{"formula": "ordered Pb₂CdSe₂.₅Te₀.₅", "sg": "P3̄m1, No. 164", "case": "ε_biax = +1.5% in the (0001) plane", "xc": "PBEsol", "total energy per atom referenced to zero strain [meV per atom]": 2.950, "average in-plane stress (tensile positive) [GPa]": 1.150}
{"formula": "SrCa₂Ga₄", "sg": "Immm, No. 71", "xc": "PBEsol+D3", "V/N [Å³ per atom]": 25.2}
{"formula": "Cr₃Si", "sg": "Fm3̄m, No. 225", "case": "-1.6% uniaxial deformation along [001]", "xc": "SevenNet-0 (machine-learned potential)", "remark": "without LO-TO splitting", "highest-frequency Γ mode without LO–TO splitting [1/cm]": 321}
{"formula": "V₂Ru₃Zn", "sg": "P4/mmm, No. 123", "case": "-2.4% uniaxial deformation along [001]", "xc": "r²SCAN", "avg. transverse strain εT [%]": 0.708}
{"formula": "B3 MgTe", "case": "ε_biax = -0.8% in the (001) plane", "xc": "r²SCAN", "D_calc [g/cc]": 3.763, "mean nearest-neighbour distance [angstrom]": 2.792, "shortest Te–neighbor distance in the first coordination shell [angstrom]": 2.792, "longest center-to-vertex distance in the Te coordination polyhedron [angstrom]": 2.792, "strain perpendicular to the (001) plane [%]": 1.048, "experimental value": "unstrained MgTe (wurtzite, P63mc): density 3.86 g/cm³ (calculated (X-ray) density)"}
{"formula": "B1 CaO", "case": "+1.6% uniaxial deformation along [110]", "xc": "HSE06", "calculated min. direct gap [eV]": 5.677, "experimental value": "unstrained CaO (NaCl type, Fm-3m): smallest direct gap 6.88 eV (single crystal, 2 K, direct gap at X point)"}
{"formula": "ordered Cu₃Se₁.₅S₀.₅", "sg": "R3, No. 146", "xc": "PBEsol", "longitudinal sound velocity vl (polycrystalline) [km/s]": 4.143, "transverse acoustic velocity vT in polycrystalline form [km/s]": 1.827, "Debye temperature (elastic) [K]": 244.9}
{"formula": "Rb₂Na₂HgAs₂", "sg": "R3̄m, No. 166", "case": "in the unit cell of K₂Na₂HgAs₂", "xc": "PBEsol", "remark": "without LO-TO splitting", "highest-frequency Γ mode without LO–TO splitting [1/cm]": 256}
{"formula": "FrPtH₂", "sg": "Cmcm, No. 63", "xc": "SCAN", "mean density of states in a window of roughly ±0.4 eV centred on EF [states/eV per atom]": 0.129}
{"formula": "MgSnF₆", "sg": "Fm3̄m, No. 225", "xc": "PBEsol", "V/N [Å³ per atom]": 15.4}
{"formula": "MgAgAl", "sg": "Cmcm, No. 63", "case": "in the unit cell of MgCuAl", "xc": "r²SCAN", "remark": "doubtful: a control may not isolate what it is meant to, or may not be quite as described", "electrical resistivity at 300 K [uOhm cm]": 12.1}
{"formula": "FrCs₃Br₄", "sg": "Cmmm, No. 65", "case": "ε_biax = -1.5% in the (010) plane", "xc": "r²SCAN", "remark": "without LO-TO splitting", "highest-frequency Γ mode without LO–TO splitting [1/cm]": 88}
{"formula": "RbK₂Cu₃As₂", "sg": "R3̄m, No. 166", "xc": "r2SCAN+D4", "calculated band gap [eV]": 1.36}
{"formula": "TiSnO₄", "sg": "I4̄m2, No. 119", "case": "ε_biax = +3% in the (001) plane", "xc": "r²SCAN", "total energy per atom referenced to zero strain [meV per atom]": 17.46, "average in-plane stress (tensile positive) [GPa]": 7.407}
{"formula": "ordered Sr₀.₅Ca₀.₅AuP", "sg": "P3̄m1, No. 164", "xc": "r²SCAN", "D_calc [g/cc]": 7.353, "mean nearest-neighbour distance [angstrom]": 2.726, "unit-cell edge length a [angstrom]": 4.303, "c-axis length [angstrom]": 8.219, "average distance from the Au site to its 3 nearest neighbors [angstrom]": 2.485}
{"formula": "Mo3N2", "sg": "R-3m", "xc": "HSE06", "formation enthalpy [eV/atom]": -0.33}
{"formula": "AuSn", "sg": "I4/mmm", "xc": "optB88-vdW", "remark": "doubtful", "⟨vF⟩ [10⁵ m/s]": 10.90}
{"formula": "Hf3ZrSe8", "sg": "P-3m1", "xc": "rVV10", "V/N [Å³ per atom]": 25.9}
{"formula": "ordered CsK₀.₅Rb₀.₅AuP", "sg": "Pm, No. 6", "xc": "HSE06", "calculated band gap [eV]": 1.41}
{"formula": "BeCuGaS3", "sg": "Cm", "case": "on the lattice of BeCuGaSe3", "xc": "SevenNet-0+D3(BJ) (machine-learned potential)", "remark": "without LO-TO splitting", "highest-frequency Γ mode without LO–TO splitting [1/cm]": 501}
{"formula": "Ti₅Ir₃", "sg": "P4/mmm, No. 123", "xc": "MACE-MPA-0 (machine-learned potential)", "V/N [Å³ per atom]": 15.1}
{"formula": "ordered Mg₀.₂Zn₀.₈S₀.₂Se₀.₈", "sg": "I4̄m2, No. 119", "case": "+2% uniaxial deformation along [001]", "xc": "HSE06", "minimum optical phonon frequency ω_min at the Γ point (imaginary modes negative) [1/cm]": 49.50}
{"formula": "ordered Zr₁.₅Ti₀.₅InC", "sg": "P3m1, No. 156", "xc": "r2SCAN+SOC", "formation enthalpy [eV/atom]": -0.83}
{"formula": "CaInAlCl₆", "sg": "P312, No. 149", "xc": "optPBE-vdW", "remark": "doubtful", "orientationally averaged effective hole mass (harmonic average) [m0]": 0.888}
{"formula": "ordered Hg₀.₄Cd₀.₆S₀.₄Te₀.₆", "sg": "Imm2, No. 44", "case": "in the unit cell of Hg₂Zn₃S₂Te₃", "xc": "PET-MAD-S 1.6 (machine-learned potential)", "minimum optical phonon frequency ω_min at the Γ point (imaginary modes negative) [1/cm]": -26.52}
{"formula": "BAs", "sg": "P63/mmc", "xc": "LDA", "formation enthalpy [eV/atom]": 0.95}
{"formula": "Ba₂IrZnN", "sg": "P4/mmm, No. 123", "case": "-2% uniaxial deformation along [110]", "xc": "rev-vdW-DF2", "mean density of states in a window of roughly ±0.2 eV centred on EF [states/eV per atom]": 0.481, "total energy per atom referenced to zero strain [meV per atom]": 0.934, "uniaxial tensile stress (negative in compression) [GPa]": -0.601}
{"formula": "GaS", "sg": "R3m, No. 160", "case": "ε_biax = +3% in the (0001) plane", "xc": "LDA", "total energy per atom referenced to zero strain [meV per atom]": 15.26, "average in-plane stress (tensile positive) [GPa]": 3.913}
{"formula": "Sc₂ZnAl", "sg": "P4/mmm, No. 123", "xc": "HSEsol", "minimum optical phonon frequency ω_min at the Γ point (imaginary modes negative) [1/cm]": 157.3}
{"formula": "Ti₆Ga₂O", "sg": "Fm3̄m, No. 225", "xc": "PBEsol", "minimum optical phonon frequency ω_min at the Γ point (imaginary modes negative) [1/cm]": 153.8}
{"formula": "WPtRh", "sg": "P4/nmm, No. 129", "xc": "GAM", "calculated band gap [eV]": 0.00}
{"formula": "AgHg₂BS₄", "sg": "Pmn2₁, No. 31", "xc": "HSE06", "calculated band gap [eV]": 1.66}